Calculated properties

We ran harmonic transition-state theory on optB88-vdW//rev-vdW-DF2 on the reaction RuCl2(CO)3* + Zn* → RuCl(CO)3* + ZnCl* on Ru(0001) precovered with 15.7 Zn per nm² (1.59 nm² cell) (remark: the same calculation in rev-vdW-DF2 missed its lab check on clean surfaces' barriers; it may split as it lands; may be too fast, as any rise to the separated fragments isn't counted) and found that its common logarithm of the rate constant of the forward reaction in s⁻¹ per site, at 200 °C and unit coverages is 12.9, its common logarithm of the rate constant of the forward reaction in s⁻¹ per site, at 300 °C and unit coverages is 12.9 and its common logarithm of the rate constant of the forward reaction in s⁻¹ per site, at 400 °C and unit coverages is 13.0.

When an O vacancy near the interface of amorphous Y2O3 on amorphous SiO2 (1.3 Å into the amorphous SiO2 from interface 1, at a site bonded to 2 Si + 1 Y, Fermi level at the VBM of amorphous Y2O3, against O2 molecules) is calculated with HISS (remark: one site in one model; includes a wider rearrangement of the stack; not converged with the cell's size; not checked against measurements), the formation energy of the +2 charge state is 0.41 eV and the formation energy of the +1 charge state is 3.67 eV.

We ran HSE06 on r2SCAN geometries on an O atom (bonded to 3 In and 1 Zn; 2.59 Å from the defect) at interstitial H (charge +1; as a hydroxyl; nearest metals In at 2.4 Å, Zn at 2.6 Å, In at 2.6 Å, In at 2.9 Å and Ga at 3.0 Å) in In-Ga-Zn oxide (amorphous, 3:1:1 metal atomic ratio) (remark: such values missed their lab check; a learned potential made the glass) and found that its ¹⁷O NMR quadrupolar coupling parameter C_Q is 2.37 MHz.

We ran transition-state theory on r2SCAN+rVV10 on the reaction Sn-O + H2O → Sn-OH + H-O of one molecule with one Sn-O bond in amorphous SnO₂ network (attack at the Sn of one SnO6 unit, 2.05 Å bond taken as typical, leaving O shared by 3 Sn at 102° and 130° to this bond) (remark: not checked against measurements; a learned potential made the glass; other bonds change too; the search is unsure in glasses with a metal; the attacked bond doesn't fully break; includes a lasting rearrangement of the glass; no tunnelling or back reaction) and found that its log₁₀ k_eff (effective rate per bond in s⁻¹, equilibrium with 1 bar gas, 400 °C) is -6.5 and its log₁₀ k_eff (effective rate per bond in s⁻¹, equilibrium with 1 bar gas, 900 °C) is -1.7.

When the ligand transfer F* + Ti(NMe2)4 → NMe2* + TiF(NMe2)3, which hands NMe2 to a top Li atom (originally bonded to 5 F) on LiF (100) (1.18 nm² slab cell) is calculated with HSE06-D3(BJ)//r2SCAN+rVV10 (remark: not checked against measurements), the adsorption energy E_ads prior to reaction, with negative values for exothermic adsorption is -0.95 eV, the reaction energy at infinite separation of both reactants and products is 1.59 eV, the reaction energy to the adsorbed products, referenced to the separated reactants, excluding desorption is 1.04 eV and the energy to desorb the gaseous product is 0.55 eV.

When an ordered monolayer of the phosphonic acid C10H6F17O3P (R-PO(OH)2 → RPO3H* + ½ H2, R = 1H,1H,2H,2H-perfluorodecyl) on unfunctionalized RuAl(110) (1-molecule cell, 2.66 molecules/nm²) is calculated with rev-vdW-DF2 (remark: not checked against measurements; r2SCAN+rVV10's magnetism here may be an artefact), the monolayer formation energy per molecule from the uncoated substrate and the vapor (negative values favorable) is -2.38 eV, the ΔE_rxn per unit area (vs uncoated surface + gas, negative if exothermic) is -6.3 eV/nm² and the work function Φ of the uncoated substrate is 4.94 eV.

When Ag solute at the Σ3 (112)[11̄0] STGB in fcc Rh (area per solute atom of 0.71 nm²) is calculated with r2SCAN (remark: only its sign was checked against measurements), the Rice-Wang strengthening energy per solute atom (positive = strengthening, negative = embrittling), solute in its most stable site on either fracture surface is -1.09 eV and the Δ(2γ_int), solute at its most stable site on either fracture surface is -0.25 J m-2.

When a defect pair of N substituting for O and Si substituting for La (NO–SiLa) in A-lanthanum oxide (charge +3, spin 1/2, on the O site with 4 La at a mean 2.39 Å, about C1 symmetry, nucleus: O with 1 Si at 1.64 Å and 3 La at 2.43 to 2.59 Å, 2.75 Å from the atom with the most spin) is calculated with PBEsol on HSE06 geometries, the isotropic ¹⁷O hyperfine constant A_iso is -3.81 MHz, the ¹⁷O anisotropic HFCC A_aniso (A∥ = A_iso + 2A_aniso) is -3.25 MHz, the CQ(¹⁷O) is -1.98 MHz and the local spin population from Voronoi analysis is 0.020 electrons.

We ran r2SCAN on an O atom (bonded to 3 In and 1 Ga; to 2 In and 2 Ga without the defect; 2.39 Å from the defect) at an O vacancy with one H 2.9 Å away (charge -1; as H on metal; the missing O was bonded to 2 In and 2 Ga; the metals nearest to the vacant site are Zn at 0.9 Å, In at 2.2 Å, In at 2.4 Å, Ga at 2.6 Å and Zn at 3.4 Å) in In-Ga-Zn oxide (amorphous, 2:3:1 metal atomic ratio) (remark: such values missed their lab check; a learned potential made the glass; metals trap two of the electrons, and in HSE06 such forms are almost never as stable as charge +1) and found that its ¹⁷O NMR quadrupolar coupling parameter C_Q is -1.91 MHz and its quadrupolar asymmetry parameter ηQ is 0.79.

We ran transition-state theory with Eckart tunneling on PW6B95-D3(BJ)//ωB97X-D3(BJ) on the gas-phase protolysis MoO2(acac)2 + HCl → MoO2(acac)Cl + Hacac (Hacac: acetylacetone (enol), acac: acetylacetonate) (remark: the same calculation in ωB97M-V missed its lab check on rates) and found that its log10 rate constant (cm3 molecule-1 s-1, 100 °C, high-P limit) is -18.1, its log10 rate constant (cm3 molecule-1 s-1, 200 °C, high-P limit) is -17.1, its log10 rate constant (cm3 molecule-1 s-1, 300 °C, high-P limit) is -16.4 and its log10 rate constant (cm3 molecule-1 s-1, 400 °C, high-P limit) is -15.8.

When an F atom (in F4Mo; bonded to Mo, and to Ta of the surface; one of 2 alike) of reacted MoF6 (split into F4Mo (on Ta) and 2 × F (on Ta)) on bare θ-TaN(0001), ending in Ta (at a coverage of 1.12/nm²) is calculated with PBEsol ΔSCF on r2SCAN+rVV10 geometries (remark: not checked against measurements; the surface is metastable, as it has a lower form; other products may be lower), the BE(F 1s) + Φ(adsorbate-free surface) − BE(F 1s, F bonded to Mo in MoF₆ gas) is -2.83 eV.

We ran r2SCAN+rVV10 on a rearranged configuration of clean monoclinic ZrO₂(001) after HBr adsorption at 8.4 molecules/nm² (1.07 nm² slab cell) (remark: a rebuilt layer, which a real surface needn't reach) and found that its mean Bader charge before the modification, lifted surface Zr bonded to 4 Br of the added atoms is 2.61 e and its mean Bader charge on the modified surface, lifted Zr bonded to 4 added Br is 2.38 e.

When a Ga atom (with a share of the trapped electrons; neighbours O at 1.83, 1.99 and 1.99 Å; nearest metal Zn at 2.52 Å; 3.05 Å from the defect) at interstitial H (charge -1; as a hydroxyl; nearest metals Zn at 2.3 Å, Zn at 2.5 Å, Zn at 2.6 Å, Zn at 2.6 Å and Ga at 2.8 Å) in amorphous Ga-Zn oxide (Ga:Zn = 1:1) is calculated with r2SCAN ΔSCF (remark: not checked against measurements; a learned potential made the glass; metals trap two of the electrons; without the cell's charged background, about 0.2 eV higher per unit of positive charge), the Ga 2p core-level shift (CLS) from the mean Ga binding energy in the pristine film is -0.62 eV.

We ran r2SCAN+rVV10 on the reaction O-H* + WF6 → O-WF5* + HF (first ligand exchange) on hydroxylated m-HfO₂(1̄11) with 2.3 terminal OH, 2.3 bridging OH and 2.3 H₂O per nm² (A_cell = 1.31 nm²) and found that its zero-point energy correction to the activation barrier from the adsorbed state is -0.02 eV and its ΔZPE‡ relative to the separated reactants is 0.04 eV.

We ran transition-state theory on r2SCAN+rVV10 on a single Ag adatom on Ag(110) (remark: this method missed its lab check on barriers; the prefactor is assumed, and may be tenfold off) and found that its kex per path, adatom ↔ surface atom (T = 25 °C) is 1.7e+07 s⁻¹, its kex per path, adatom ↔ surface atom (T = 100 °C) is 1.7e+08 s⁻¹, its kex per path, adatom ↔ surface atom (T = 250 °C) is 2.4e+09 s⁻¹ and its kex per path, adatom ↔ surface atom (T = 400 °C) is 1e+10 s⁻¹.

We ran LC-ωPBE-D3(BJ)/SMD//B3LYP-D4 on GeF₃–SiH₃ + H2O (aqueous Ge–Si cleavage, SiGe cluster model) (3 additional explicit water molecules, pure water, associative mechanism) (remark: this method missed its lab check) and found that its Gibbs free energy of the first transition state (Ge-O bond formation and 2 H transfers) relative to the separated reactants at 25 °C is 59.6 kJ/mol, its free energy of the adduct intermediate relative to the isolated reactants at 25 °C is 14.3 kJ/mol, its ΔG‡ of the second TS (Ge–Si scission with H transfer, 25 °C) measured from the separated reactants is 186.4 kJ/mol and its Gibbs energy ΔG of the post-reactive complex relative to the reactants at infinite separation (25 °C) is -4.4 kJ/mol.